compound  space group  theory  surface formation energy [J/m^2]
(0 0 1)-oriented Nb9Rb4O16 surface  No. 8  r2SCAN  0.17
(1 1 5)-oriented AlPd7Ca2 surface  No. 123  r2SCAN  1.23